DFT (PBEsol) run on Co₄NiSi₁₀ (C2/m) finished: density of states within about 0.4 eV of the Fermi level = 0.289 states/eV per atom
DFT (PBEsol) run on thiospinel CuIr2S4 (Fd-3m), -4.5% biaxial strain in the (001) plane (remark: doubtful) finished: density of states within about 0.4 eV of the Fermi level = 0.479 states/eV per atom
r2SCAN meta-GGA run on Ti₁₂In₂TlSn (P-6m2) (remark: doubtful: the average over energy may be far from the value at the Fermi level itself, and can even change the other way) finished: density of states within about 0.4 eV of the Fermi level = 1.071 states/eV per atom
DFT (PBEsol) run on CrTiCN (Cm), +2.4% shear strain between [001] and [010] finished: density of states within about 0.4 eV of the Fermi level = 0.403 states/eV per atom, largest spin moment on one atom = 1.716 μB, energy relative to the unstrained cell = 3.137 meV/atom, shear stress = 4.675 GPa
WC run on SnReS₂Se₂ (P3m1) finished: density of states within about 0.4 eV of the Fermi level = 0.483 states/eV per atom
DFT (PBEsol) run on Fe₉PtNi₂ (P4/mmm), at 10 GPa finished: density of states within about 0.4 eV of the Fermi level = 1.466 states/eV per atom, spin polarisation near the Fermi level = 21.32 %, largest spin moment on one atom = 1.963 μB
DFT (PBEsol) run on HfZr₂CrF₁₂ (R-3m), +3.6% biaxial strain in the (0001) plane (remark: doubtful) finished: density of states within about 0.4 eV of the Fermi level = 0.582 states/eV per atom, spin polarisation near the Fermi level = 30.98 %
DFT-LDA run on Mo₃ReS₄Se₄ (P3m1), at 1 GPa finished: density of states within about 0.4 eV of the Fermi level = 0.253 states/eV per atom, largest spin moment on one atom = 0.000 μB
DFT (PBE) run on ScZnSi (P-6m2) finished: density of states within about 0.4 eV of the Fermi level = 0.431 states/eV per atom, highest zone-centre vibration of the computed cell = 341.6 cm⁻¹
DFT (PBEsol) run on Mn₂CoNi (Pmmm), -1% biaxial strain in the (001) plane finished: density of states within about 0.4 eV of the Fermi level = 1.259 states/eV per atom, largest spin moment on one atom = 2.077 μB, energy relative to the unstrained cell = 3.078 meV/atom, mean in-plane stress, positive in tension = -4.853 GPa
r2SCAN meta-GGA run on B5AlN3Sb3 (Pm) finished: density of states within about 0.4 eV of the Fermi level = 0.237 states/eV per atom
revPBE run on NbWTa₂Se₈ (P3m1), at 6 GPa (remark: doubtful) finished: density of states within about 0.4 eV of the Fermi level = 0.519 states/eV per atom